- Si-substituted Hf$_{0.25}$Zr$_{0.75}$O$_2$ (monoclinic, P21/c) with a Si cation fraction of 3.12%, stress-free, one quasi-random Zr24Hf7SiO64 cell: r2SCAN+rVV10 (remark: not checked against measurements) mean optical permittivity 4.75
- Ga,P-codoped polar orthorhombic Hf$_{0.5}$Zr$_{0.5}$O$_2$ (Pca2₁) with 3.12% Ga and 3.12% P on the cation sites, stress-free, one quasi-random Hf15Zr15GaPO64 cell: DFT (PBEsol) (remark: not checked against measurements) mean optical permittivity 5.23
- 12.5 cat% La-doped t-HfO$_2$ (P42/nmc) with charge-compensating vacancies on 3.12% of the oxygen sites and dopants filling, one after another, neighboring cation layers normal to the polar-phase b axis, stress-free, Hf28La4O62 cell: r2SCAN meta-GGA (remark: not checked against measurements; the tetragonal cell is distorted, and is tetragonal only on average) mean optical permittivity 4.68
- monoclinic (P21/c) Hf0.5Zr0.5O2 with Mg on 6.25% of the cation sites and Nb on 12.5% of the cation sites, stress-free, one quasi-random Hf13Zr13Nb4Mg2O64 cell: DFT-LDA (remark: not checked against measurements) mean optical permittivity 5.28